Relaxed structures from a DFT study of the etch step (*O)2SiF2 + H(g) → (*O)SiHF2 + *O• (H• breaking the Si-O back bond, from the Si side) on α-quartz SiO2(0001) with 9.7 F per nm²

They can include metastable forms, forms that only their symmetry keeps from distorting, and reference structures, such as a clean host or a free molecule. Many lattices were held, and may come from another functional. Learned potentials proposed many of the starting structures, and made any amorphous part.

A slab (14 F, 15 H, 70 O and 35 Si atoms, net moment 1 μB), relaxed in r2SCAN+rVV10 with the first 56 atoms held:
134
Lattice="12.8783 0 0 -6.4392 11.153 0 0 0 25" pbc="T T F"
O 4.898 0.035 6
H 0.004 0.703 6.009
O 0.299 1.628 6
H 8.283 2.296 6.009
O 8.578 3.221 6
H 3.683 3.89 6.009
O 3.978 4.815 6
H -0.916 5.483 6.009
O -0.621 6.408 6
H 7.363 7.076 6.009
O 7.658 8.001 6
H 2.764 8.669 6.009
O 3.058 9.595 6
H -1.836 10.263 6.009
H 6.634 0.006 6.192
H 2.035 1.599 6.192
H 10.314 3.192 6.192
H 5.714 4.786 6.192
H 1.115 6.379 6.192
H -3.484 7.972 6.192
H 4.794 9.565 6.192
O 7.541 0.274 6.441
O 2.942 1.867 6.441
O -1.658 3.46 6.441
O 6.621 5.053 6.441
O 2.022 6.647 6.441
O -2.578 8.24 6.441
O 5.701 9.833 6.441
Si 4.106 0.968 7.098
Si -0.493 2.562 7.098
Si 7.786 4.155 7.098
Si 3.187 5.748 7.098
Si -1.413 7.341 7.098
Si 6.866 8.935 7.098
Si 2.267 10.528 7.098
O 9.677 0.513 7.697
O 5.077 2.107 7.697
O 0.478 3.7 7.697
O 8.757 5.293 7.697
O 4.157 6.887 7.697
O -0.442 8.48 7.697
O -5.042 10.073 7.697
O -0.869 1.538 8.291
O 7.41 3.131 8.291
O 2.81 4.724 8.291
O -1.789 6.317 8.291
O 6.49 7.911 8.291
O 1.891 9.504 8.291
O -2.709 11.097 8.291
Si 10.744 0.739 8.89
Si 6.144 2.333 8.89
Si 1.545 3.926 8.89
Si -3.054 5.519 8.89
Si 5.225 7.113 8.89
Si 0.625 8.706 8.89
Si -3.974 10.299 8.89
O 6.638 0.921 9.492
O 2.044 2.513 9.485
O 10.319 4.108 9.492
O 5.723 5.701 9.488
O 1.121 7.293 9.49
O -3.471 8.89 9.492
O 4.803 10.479 9.484
O 10.05 1.572 10.091
O 5.445 3.169 10.086
O 0.851 4.76 10.091
O 9.127 6.357 10.087
O 4.528 7.948 10.089
O -0.073 9.54 10.088
O -4.675 11.134 10.086
Si 1.715 1.479 10.684
Si 9.994 3.069 10.688
Si 5.396 4.665 10.686
Si 0.799 6.258 10.69
Si -3.798 7.853 10.69
Si 4.478 9.445 10.684
Si -0.125 11.036 10.689
O 4.848 0.144 11.308
O 0.249 1.748 11.298
O 8.525 3.328 11.3
O 3.931 4.932 11.304
O -0.666 6.521 11.31
O 7.614 8.124 11.301
O 3.012 9.712 11.3
O 7.405 0.077 11.867
O 2.805 1.673 11.862
O -1.797 3.267 11.868
O 6.487 4.862 11.862
O 1.89 6.459 11.866
O -2.711 8.044 11.872
O 5.567 9.645 11.862
Si 4.112 0.97 12.488
Si -0.485 2.566 12.487
Si 7.794 4.154 12.484
Si 3.198 5.754 12.489
Si -1.402 7.341 12.496
Si 6.876 8.944 12.485
Si 2.277 10.53 12.487
O 9.692 0.512 13.093
O 5.09 2.105 13.091
O 0.491 3.7 13.092
O 8.777 5.287 13.079
O 4.177 6.886 13.095
O -0.426 8.475 13.102
O -5.029 10.081 13.089
O -0.861 1.554 13.685
O 7.411 3.154 13.69
O 2.816 4.747 13.691
O -1.787 6.337 13.698
O 6.498 7.939 13.687
O 1.902 9.519 13.688
O -2.711 11.121 13.693
Si 10.815 0.654 14.239
Si 6.21 2.25 14.24
Si 1.612 3.847 14.241
Si -2.994 5.435 14.24
Si 5.301 7.032 14.24
Si 0.703 8.617 14.244
Si -3.926 10.241 14.252
F 6.788 0.838 14.63
F 2.183 2.433 14.634
F 10.451 4.022 14.643
F 5.88 5.62 14.629
F 1.273 7.201 14.631
F 4.945 10.391 14.627
F -3.367 8.834 14.682
F 10.193 1.274 15.533
F 5.582 2.874 15.53
F 0.982 4.468 15.53
F 9.237 6.061 15.517
F 4.677 7.652 15.533
F 0.085 9.237 15.541
F -4.577 10.892 15.516
H 4.681 0.197 16.442

A slab (14 F, 15 H, 70 O and 35 Si atoms, net moment 1 μB), relaxed in r2SCAN+rVV10 with the first 56 atoms held:
134
Lattice="12.8783 0 0 -6.4392 11.153 0 0 0 25" pbc="T T F"
O 4.898 0.035 6
H 0.004 0.703 6.009
O 0.299 1.628 6
H 8.283 2.296 6.009
O 8.578 3.221 6
H 3.683 3.89 6.009
O 3.978 4.815 6
H -0.916 5.483 6.009
O -0.621 6.408 6
H 7.363 7.076 6.009
O 7.658 8.001 6
H 2.764 8.669 6.009
O 3.058 9.595 6
H -1.836 10.263 6.009
H 6.634 0.006 6.192
H 2.035 1.599 6.192
H 10.314 3.192 6.192
H 5.714 4.786 6.192
H 1.115 6.379 6.192
H -3.484 7.972 6.192
H 4.794 9.565 6.192
O 7.541 0.274 6.441
O 2.942 1.867 6.441
O -1.658 3.46 6.441
O 6.621 5.053 6.441
O 2.022 6.647 6.441
O -2.578 8.24 6.441
O 5.701 9.833 6.441
Si 4.106 0.968 7.098
Si -0.493 2.562 7.098
Si 7.786 4.155 7.098
Si 3.187 5.748 7.098
Si -1.413 7.341 7.098
Si 6.866 8.935 7.098
Si 2.267 10.528 7.098
O 9.677 0.513 7.697
O 5.077 2.107 7.697
O 0.478 3.7 7.697
O 8.757 5.293 7.697
O 4.157 6.887 7.697
O -0.442 8.48 7.697
O -5.042 10.073 7.697
O -0.869 1.538 8.291
O 7.41 3.131 8.291
O 2.81 4.724 8.291
O -1.789 6.317 8.291
O 6.49 7.911 8.291
O 1.891 9.504 8.291
O -2.709 11.097 8.291
Si 10.744 0.739 8.89
Si 6.144 2.333 8.89
Si 1.545 3.926 8.89
Si -3.054 5.519 8.89
Si 5.225 7.113 8.89
Si 0.625 8.706 8.89
Si -3.974 10.299 8.89
O 6.627 0.918 9.491
O 2.044 2.519 9.505
O 10.325 4.107 9.485
O 5.729 5.705 9.487
O 1.131 7.297 9.486
O -3.471 8.886 9.483
O 4.789 10.473 9.48
O 10.053 1.578 10.088
O 5.451 3.176 10.082
O 0.854 4.768 10.087
O 9.117 6.352 10.083
O 4.495 7.939 10.072
O -0.079 9.54 10.084
O -4.67 11.137 10.086
Si 1.723 1.475 10.703
Si 10.007 3.075 10.688
Si 5.407 4.669 10.687
Si 0.811 6.263 10.688
Si -3.801 7.85 10.678
Si 4.426 9.435 10.665
Si -0.149 11.035 10.688
O 4.823 0.135 11.306
O 0.25 1.744 11.304
O 8.541 3.341 11.306
O 3.944 4.938 11.308
O -0.657 6.526 11.3
O 7.591 8.125 11.263
O 2.954 9.716 11.26
O 7.374 0.09 11.871
O 2.802 1.665 11.892
O -1.779 3.281 11.863
O 6.504 4.878 11.856
O 1.905 6.466 11.864
O -2.721 8.029 11.861
O 5.49 9.602 11.864
Si 6.847 8.955 12.438
Si 4.133 0.99 12.499
Si -0.476 2.567 12.49
Si 7.815 4.182 12.481
Si 3.217 5.768 12.49
Si -1.4 7.35 12.478
Si 2.256 10.542 12.465
O -4.945 10.129 12.821
O 9.688 0.519 13.05
O 5.135 2.171 12.99
O 0.512 3.691 13.097
O 8.796 5.32 13.07
O 4.209 6.899 13.084
O -0.419 8.493 13.062
O -0.881 1.57 13.691
O 7.433 3.195 13.701
O 2.825 4.769 13.695
O -1.757 6.346 13.69
O 6.512 8.022 13.705
O 1.899 9.54 13.68
O 3.876 0.061 13.777
Si 10.786 0.671 14.221
Si 6.2 2.302 14.193
Si 1.623 3.868 14.249
Si -2.978 5.466 14.234
Si 5.316 7.09 14.241
Si 0.685 8.649 14.222
F 6.745 0.887 14.624
F 10.45 4.05 14.65
F 5.92 5.694 14.646
F 4.907 10.412 14.632
F 2.205 2.473 14.69
F 1.246 7.244 14.654
F -2.992 8.871 14.775
Si -3.149 10.424 15.044
F -4.691 10.705 15.256
F 10.125 1.299 15.492
F 5.512 2.921 15.456
F 0.973 4.517 15.516
F 9.257 6.109 15.506
F 4.654 7.702 15.518
F 0.029 9.3 15.487
H -2.433 10.787 16.261

A slab (14 F, 15 H, 70 O and 35 Si atoms, net moment 1 μB), relaxed in r2SCAN+rVV10 with the first 56 atoms held:
134
Lattice="12.8783 0 0 -6.4392 11.153 0 0 0 25" pbc="T T F"
O 4.898 0.035 6
H 0.004 0.703 6.009
O 0.299 1.628 6
H 8.283 2.296 6.009
O 8.578 3.221 6
H 3.683 3.89 6.009
O 3.978 4.815 6
H -0.916 5.483 6.009
O -0.621 6.408 6
H 7.363 7.076 6.009
O 7.658 8.001 6
H 2.764 8.669 6.009
O 3.058 9.595 6
H -1.836 10.263 6.009
H 6.634 0.006 6.192
H 2.035 1.599 6.192
H 10.314 3.192 6.192
H 5.714 4.786 6.192
H 1.115 6.379 6.192
H -3.484 7.972 6.192
H 4.794 9.565 6.192
O 7.541 0.274 6.441
O 2.942 1.867 6.441
O -1.658 3.46 6.441
O 6.621 5.053 6.441
O 2.022 6.647 6.441
O -2.578 8.24 6.441
O 5.701 9.833 6.441
Si 4.106 0.968 7.098
Si -0.493 2.562 7.098
Si 7.786 4.155 7.098
Si 3.187 5.748 7.098
Si -1.413 7.341 7.098
Si 6.866 8.935 7.098
Si 2.267 10.528 7.098
O 9.677 0.513 7.697
O 5.077 2.107 7.697
O 0.478 3.7 7.697
O 8.757 5.293 7.697
O 4.157 6.887 7.697
O -0.442 8.48 7.697
O -5.042 10.073 7.697
O -0.869 1.538 8.291
O 7.41 3.131 8.291
O 2.81 4.724 8.291
O -1.789 6.317 8.291
O 6.49 7.911 8.291
O 1.891 9.504 8.291
O -2.709 11.097 8.291
Si 10.744 0.739 8.89
Si 6.144 2.333 8.89
Si 1.545 3.926 8.89
Si -3.054 5.519 8.89
Si 5.225 7.113 8.89
Si 0.625 8.706 8.89
Si -3.974 10.299 8.89
O 6.641 0.92 9.488
O 2.041 2.513 9.486
O 10.32 4.106 9.488
O 5.724 5.701 9.488
O 1.123 7.293 9.487
O -3.476 8.887 9.489
O 4.803 10.48 9.487
O 10.045 1.574 10.087
O 5.446 3.168 10.086
O 0.846 4.761 10.087
O 9.127 6.354 10.087
O 4.523 7.947 10.085
O -0.075 9.54 10.086
O -4.673 11.134 10.087
Si 1.713 1.478 10.685
Si 9.993 3.07 10.686
Si 5.394 4.664 10.685
Si 0.795 6.258 10.686
Si -3.804 7.851 10.686
Si 4.472 9.444 10.683
Si -0.128 11.036 10.685
O 4.843 0.148 11.297
O 0.246 1.743 11.299
O 8.525 3.335 11.299
O 3.927 4.929 11.296
O -0.67 6.527 11.301
O 7.604 8.114 11.295
O 3.003 9.711 11.292
O 7.398 0.076 11.866
O 2.803 1.677 11.863
O -1.798 3.266 11.866
O 6.481 4.857 11.866
O 1.885 6.452 11.864
O -2.718 8.045 11.869
O 5.558 9.634 11.865
Si 4.109 0.967 12.484
Si -0.489 2.56 12.487
Si 7.79 4.151 12.488
Si 3.193 5.746 12.485
Si -1.408 7.341 12.49
Si 6.87 8.931 12.483
Si 2.27 10.525 12.483
O 9.685 0.506 13.088
O 5.09 2.096 13.093
O 0.488 3.692 13.094
O 8.765 5.285 13.094
O 4.171 6.878 13.091
O -0.435 8.473 13.104
O -5.032 10.065 13.084
O -0.869 1.548 13.685
O 7.412 3.139 13.686
O 2.814 4.733 13.683
O -1.788 6.326 13.685
O 6.495 7.92 13.684
O 1.896 9.511 13.681
O -2.715 11.111 13.682
Si 10.805 0.65 14.238
Si 6.212 2.237 14.24
Si 1.611 3.837 14.24
Si -2.992 5.431 14.241
Si 5.292 7.022 14.239
Si 0.7 8.607 14.24
Si -3.921 10.219 14.241
F 6.786 0.822 14.629
F 2.179 2.423 14.635
F 10.454 4.017 14.641
F 5.861 5.607 14.634
F 1.272 7.189 14.615
F 4.933 10.389 14.633
F -3.354 8.81 14.654
F 10.176 1.276 15.524
F 5.587 2.858 15.532
F 0.985 4.464 15.527
F 9.256 6.06 15.526
F 4.664 7.647 15.526
F 0.091 9.219 15.544
F -4.571 10.855 15.513
H 4.607 0.003 16.434

A slab (14 F, 15 H, 70 O and 35 Si atoms, net moment 1 μB), relaxed in r2SCAN+rVV10 with the first 56 atoms held:
134
Lattice="12.8783 0 0 -6.4392 11.153 0 0 0 25" pbc="T T F"
O 4.898 0.035 6
H 0.004 0.703 6.009
O 0.299 1.628 6
H 8.283 2.296 6.009
O 8.578 3.221 6
H 3.683 3.89 6.009
O 3.978 4.815 6
H -0.916 5.483 6.009
O -0.621 6.408 6
H 7.363 7.076 6.009
O 7.658 8.001 6
H 2.764 8.669 6.009
O 3.058 9.595 6
H -1.836 10.263 6.009
H 6.634 0.006 6.192
H 2.035 1.599 6.192
H 10.314 3.192 6.192
H 5.714 4.786 6.192
H 1.115 6.379 6.192
H -3.484 7.972 6.192
H 4.794 9.565 6.192
O 7.541 0.274 6.441
O 2.942 1.867 6.441
O -1.658 3.46 6.441
O 6.621 5.053 6.441
O 2.022 6.647 6.441
O -2.578 8.24 6.441
O 5.701 9.833 6.441
Si 4.106 0.968 7.098
Si -0.493 2.562 7.098
Si 7.786 4.155 7.098
Si 3.187 5.748 7.098
Si -1.413 7.341 7.098
Si 6.866 8.935 7.098
Si 2.267 10.528 7.098
O 9.677 0.513 7.697
O 5.077 2.107 7.697
O 0.478 3.7 7.697
O 8.757 5.293 7.697
O 4.157 6.887 7.697
O -0.442 8.48 7.697
O -5.042 10.073 7.697
O -0.869 1.538 8.291
O 7.41 3.131 8.291
O 2.81 4.724 8.291
O -1.789 6.317 8.291
O 6.49 7.911 8.291
O 1.891 9.504 8.291
O -2.709 11.097 8.291
Si 10.744 0.739 8.89
Si 6.144 2.333 8.89
Si 1.545 3.926 8.89
Si -3.054 5.519 8.89
Si 5.225 7.113 8.89
Si 0.625 8.706 8.89
Si -3.974 10.299 8.89
O 6.642 0.92 9.487
O 2.042 2.513 9.488
O 10.322 4.107 9.487
O 5.722 5.7 9.487
O 1.123 7.294 9.488
O -3.477 8.887 9.488
O 4.803 10.48 9.488
O 10.046 1.574 10.087
O 5.446 3.167 10.086
O 0.847 4.761 10.087
O 9.124 6.354 10.086
O 4.527 7.947 10.087
O -0.075 9.54 10.086
O -4.673 11.134 10.086
Si 1.714 1.478 10.686
Si 9.994 3.071 10.686
Si 5.394 4.664 10.685
Si 0.795 6.257 10.686
Si -3.806 7.851 10.685
Si 4.475 9.444 10.685
Si -0.126 11.037 10.684
O 4.846 0.151 11.298
O 0.248 1.744 11.3
O 8.527 3.337 11.298
O 3.927 4.93 11.299
O -0.672 6.523 11.299
O 7.606 8.118 11.299
O 3.006 9.707 11.296
O 7.401 0.077 11.864
O 2.803 1.672 11.866
O -1.795 3.268 11.865
O 6.482 4.859 11.865
O 1.883 6.45 11.866
O -2.717 8.044 11.864
O 5.561 9.639 11.867
Si 4.112 0.967 12.486
Si -0.489 2.56 12.488
Si 7.791 4.154 12.486
Si 3.192 5.745 12.487
Si -1.408 7.339 12.486
Si 6.871 8.934 12.487
Si 2.271 10.524 12.483
O 9.686 0.505 13.088
O 5.088 2.1 13.093
O 0.488 3.691 13.099
O 8.766 5.289 13.092
O 4.167 6.88 13.094
O -0.434 8.474 13.092
O -5.03 10.066 13.095
O -0.873 1.548 13.684
O 7.413 3.143 13.684
O 2.814 4.733 13.685
O -1.786 6.327 13.684
O 6.492 7.922 13.685
O 1.893 9.512 13.682
O -2.704 11.107 13.684
Si 10.801 0.653 14.241
Si 6.212 2.242 14.239
Si 1.613 3.834 14.242
Si -2.991 5.432 14.24
Si 5.291 7.023 14.239
Si 0.69 8.616 14.238
Si -3.903 10.204 14.238
F 6.782 0.826 14.628
F 2.185 2.419 14.633
F 10.453 4.017 14.635
F 5.861 5.608 14.63
F 1.257 7.2 14.631
F -3.332 8.788 14.621
F 4.928 10.392 14.643
F 10.157 1.282 15.52
F 5.588 2.863 15.53
F 0.992 4.46 15.534
F 9.261 6.059 15.527
F 4.664 7.645 15.529
F 0.066 9.243 15.527
F -4.524 10.819 15.535
H -0.03 1.639 16.561

A slab (14 F, 15 H, 70 O and 35 Si atoms, net moment 1 μB), relaxed in r2SCAN+rVV10 with the first 56 atoms held:
134
Lattice="12.8783 0 0 -6.4392 11.153 0 0 0 25" pbc="T T F"
O 4.898 0.035 6
H 0.004 0.703 6.009
O 0.299 1.628 6
H 8.283 2.296 6.009
O 8.578 3.222 6
H 3.683 3.89 6.009
O 3.978 4.815 6
H -0.916 5.483 6.009
O -0.621 6.408 6
H 7.363 7.076 6.009
O 7.658 8.001 6
H 2.764 8.669 6.009
O 3.058 9.595 6
H -1.836 10.263 6.009
H 6.634 0.006 6.192
H 2.035 1.599 6.192
H 10.314 3.192 6.192
H 5.714 4.786 6.192
H 1.115 6.379 6.192
H -3.484 7.972 6.192
H 4.794 9.565 6.192
O 7.541 0.274 6.441
O 2.942 1.867 6.441
O -1.658 3.46 6.441
O 6.621 5.054 6.441
O 2.022 6.647 6.441
O -2.578 8.24 6.441
O 5.701 9.833 6.441
Si 4.106 0.968 7.098
Si -0.493 2.562 7.098
Si 7.786 4.155 7.098
Si 3.186 5.748 7.098
Si -1.413 7.342 7.098
Si 6.866 8.935 7.098
Si 2.267 10.528 7.098
O 9.677 0.514 7.697
O 5.077 2.107 7.697
O 0.478 3.7 7.697
O 8.757 5.293 7.697
O 4.157 6.887 7.697
O -0.442 8.48 7.697
O -5.042 10.073 7.697
O -0.869 1.538 8.291
O 7.41 3.131 8.291
O 2.81 4.724 8.291
O -1.789 6.317 8.291
O 6.49 7.911 8.291
O 1.891 9.504 8.291
O -2.709 11.097 8.291
Si 10.744 0.739 8.89
Si 6.144 2.333 8.89
Si 1.545 3.926 8.89
Si -3.054 5.519 8.89
Si 5.224 7.113 8.89
Si 0.625 8.706 8.89
Si -3.974 10.299 8.89
O 6.643 0.919 9.483
O 2.042 2.512 9.484
O 10.323 4.106 9.485
O 5.72 5.698 9.484
O 1.124 7.292 9.483
O -3.48 8.884 9.483
O 4.804 10.48 9.488
O 10.044 1.573 10.085
O 5.444 3.166 10.086
O 0.846 4.759 10.086
O 9.121 6.353 10.085
O 4.528 7.948 10.088
O -0.076 9.539 10.085
O -4.672 11.132 10.088
Si 1.713 1.478 10.682
Si 9.993 3.071 10.682
Si 5.391 4.664 10.682
Si 0.794 6.257 10.68
Si -3.807 7.85 10.683
Si 4.476 9.445 10.687
Si -0.128 11.036 10.68
O 4.841 0.149 11.286
O 0.245 1.744 11.293
O 8.523 3.337 11.288
O 3.922 4.927 11.291
O -0.676 6.52 11.285
O 7.61 8.123 11.305
O 3.006 9.711 11.294
O 7.398 0.076 11.86
O 2.8 1.674 11.862
O -1.798 3.266 11.862
O 6.48 4.859 11.86
O 1.88 6.452 11.861
O -2.715 8.044 11.858
O 5.563 9.639 11.869
Si 4.112 0.968 12.476
Si -0.491 2.557 12.483
Si 7.791 4.153 12.478
Si 3.188 5.744 12.48
Si -1.408 7.335 12.476
Si 6.87 8.933 12.495
Si 2.268 10.525 12.482
O 9.679 0.507 13.092
O 5.094 2.1 13.076
O 0.487 3.686 13.094
O 8.769 5.286 13.082
O 4.168 6.876 13.082
O -0.431 8.469 13.078
O -5.038 10.065 13.117
O -0.874 1.54 13.676
O 7.417 3.141 13.676
O 2.809 4.735 13.68
O -1.782 6.32 13.673
O 6.488 7.916 13.687
O 1.89 9.511 13.678
O -2.703 11.109 13.674
Si 10.796 0.656 14.243
Si 6.213 2.241 14.227
Si 1.61 3.834 14.24
Si -2.987 5.426 14.23
Si 5.286 7.012 14.234
Si 0.685 8.615 14.231
Si -3.891 10.199 14.24
F 6.78 0.825 14.62
F 2.189 2.424 14.637
F 10.455 4.009 14.625
F 5.856 5.595 14.618
F 1.252 7.201 14.629
F -3.307 8.782 14.604
F 4.912 10.393 14.654
F 10.159 1.297 15.519
F 5.582 2.863 15.514
F 0.983 4.461 15.528
F 9.266 6.052 15.518
F 4.653 7.624 15.525
F 0.049 9.243 15.513
F -4.486 10.802 15.554
H 0.037 1.557 16.426
